Calculated properties

DFT-r2SCAN predicts that interstitial H near the interface of SiO2 on relaxed Si0.25Ge0.75(001) (0.6 Å from interface 2 inside Si0.25Ge0.75, charge-dependent bonding: 2 Si at +1, 1 Si at -1) (remark: one site in one model; a metastable level in HSE06; its rebonding leaves an atom further out short of a bond; the same calculation in HSE06 missed its lab check) has a thermodynamic charge transition level ε(+1/0) referenced to the Si0.25Ge0.75 valence band maximum of 0.34 eV.